## TiV6Mo5 [#65]
r2SCAN+rVV10 results
K0: 215 GPa

## Co3Ni [#221]
r²SCAN results
K0: 214 GPa

## KCr(SO4)2 [#12]
r2SCAN+U results
K0: 42 GPa

## perovskite YVO3 [#62]
r²SCAN results
K0: 199 GPa

## BaAu4Al4 [#87]
r²SCAN results
K0: 90 GPa

## Rb2ZrTe3 [#14]
r2SCAN+rVV10 results
K0: 16 GPa

## WC-type HfS [P-6m2]
GGA-PBEsol results
K0: 165 GPa

## AgSnTe2 [P4/mmm]
r2SCAN+rVV10 results
K0: 57 GPa

## InGa2P3 [Cc]
r2SCAN+rVV10 results
K0: 83 GPa

## BiCuOTe [#129]
r²SCAN results
K0: 75 GPa

## Li3NiFe4O8 [#1]
r2SCAN+U results
K0: 152 GPa

## sulvanite-type Cu3VTe4 [#215]
r²SCAN results
K0: 34 GPa

## SrLaMgNbO6 [#7]
r²SCAN results
K0: 148 GPa

## Al2Te3 [Cc]
r2SCAN+rVV10 results
K0: 30 GPa

## Y2Ge [Cmcm]
r²SCAN results
K0: 63 GPa

## LiY2AlO [#123]
r²SCAN results
K0: 79 GPa

## Zr5Sb3O [P63/mcm]
GGA-PBEsol results
K0: 137 GPa

## Ba3MgTaNbO9 [#156]
r²SCAN results
K0: 144 GPa

## VFe6Ge [#160]
r²SCAN results
K0: 159 GPa

## Na2MgZr(PO4)2(SO4) [#9]
r2SCAN+rVV10 results
K0: 79 GPa

## CuHg2InS4 [Pmn21]
r²SCAN results
K0: 64 GPa

## Bi2MnSe4 [#12]
r²SCAN results
K0: 30 GPa

## TiVO4 [#109]
r2SCAN+U results
K0: 256 GPa

## Ba2TiO4 [#14]
r²SCAN results
K0: 70 GPa